| crystal | symmetry | case | theory | result |
|---|---|---|---|---|
| Co3Pd | P4/mmm | neutral Pd vacancy, 32-atom cell | r²SCAN+rVV10 | density of states within about 0.4 eV of the Fermi level 0.801 states/eV per atom; spin polarisation near the Fermi level -66.01 %; net spin moment of the cell 48.22 μB; largest spin moment on one atom 2.095 μB |
| NiCo2S4 | Fd-3m | neutral S-on-Ni antisite, 28-atom cell | DFT (PBEsol) | density of states within about 0.4 eV of the Fermi level 0.563 states/eV per atom |